DFT results

PBEsol gives ScHfRuPt (F-43m) (on the lattice of ScHfRuCo) a near-Fermi-level density of states (DOS, window half-width ≈ 0.2 eV) of 0.683 states/eV per atom, an average vF of 4.771 10⁵ m/s, a direction-averaged Drude plasma frequency of 5.564 eV and a (ρλ)_avg over directions of 9.225 10⁻¹⁶ Ω m².

PET-OMAD-S (machine-learned potential) gives Pt₄Hg (R3̄m, #166) a volume of 15.8 Å^3/atom.

PBEsol gives La₃Sb₂Te (P3̄m1, #164) a calculated band-gap energy of 0.00 eV.

optPBE-vdW gives PbHfSe₃ (P1̄, #2) a volume of 28.9 Å^3/atom.

HSE06 predicts that VCrIr₃Mn₃ (P6̄m2, #187) (-1% [112̄0] uniaxial strain) has a calculated band-gap energy of 0.00 eV.

r2SCAN0 predicts that Sc₂S₂Te (Immm, #71) has a calculated minimum direct band gap of 3.108 eV.

PBEsol predicts that ZrRh3B (Pm-3m) has a wavenumber of the lowest-lying optical phonon at the Brillouin zone centre (negative if imaginary) of 125.4 cm^-1.

PBEsol gives NaTlAg₂Te₂ (P3̄m1, #164) (remark: doubtful: the gap is so narrow that the bands may be inverted) an effective mass of electrons of 0.04 m_0.

rVV10 gives TiNbSe₄ (P2/m, #10) a calculated band-gap energy of 0.00 eV.

BEEF-vdW gives YLuInF₇ (Amm2, #38) a calculated band-gap energy of 4.35 eV.

HSE12s gives Li3SbTe4 (I-42m) a volume of 32.2 Å^3/atom.

EAM (force field) gives CoPt₃Al₄ (R3, #146) (P = 1.5 GPa) (remark: without LO-TO splitting) an ω_max(Γ) of 328 cm^-1.

PBEsol gives Ti₂CrN (P3̄m1, #164) a near-Fermi-level density of states (DOS, window half-width ≈ 0.4 eV) of 0.810 states/eV per atom, a G_VRH of 68.85 GPa, a Hill Young's modulus EH of 180.0 GPa, a second-order elastic constant C11 of 314.8 GPa, a second-order elastic constant C12 of 132.6 GPa and a second-order elastic constant C13 of 57.78 GPa.

LDA (VWN) predicts that YLuZnIn (I-4m2) has a near-Fermi-level density of states (DOS, window half-width ≈ 0.4 eV) of 0.670 states/eV per atom.

r2SCAN gives VNi₆Bi (P4/mmm, #123) (-3% biaxial strain in (001), no Poisson relaxation) a calculated band-gap energy of 0.00 eV.

HISS predicts that ordered Mg₀.₂Hg₀.₈S (I4̄m2, #119) has an effective mass of electrons of 0.13 m_0.